Calculated properties

Calculations on a surface O atom (bonded to Zr, and to Zr of the adsorbate; 0.4 Å above the adsorbate-free surface's top heavy atom) beside the adsorbed product of the step O-Zr(C5H5)(NMe2)2* + O3 → O-Zr(NMe2)2(C5H5O3)* (earlier: ZrCp(NMe2)3 binds at O-H and loses NMe2 as HNMe2) on surface-hydroxylated m-ZrO2(-111) (4.5 OH_br/nm²) (at a coverage of 0.75/nm²) with r²SCAN+rVV10 (remark: the product may have lower forms) yield a d(O–Zr) of 2.06 angstrom and a bond length between surface O and adsorbate Zr of 1.89 angstrom.